Simulation summary

compound  system  functional  highest filled level relative to the vacuum (on the atom's side) [eV]  lowest empty level relative to the vacuum (on the atom's side) [eV]
one Pb atom on an ideal, vacancy-free hexagonal bilayer SiO2 film (free-standing)  where it lands, in a periodic sheet of 84 atoms  HSE06+rVV10 on r2SCAN+rVV10 geometries  -4.18  -2.76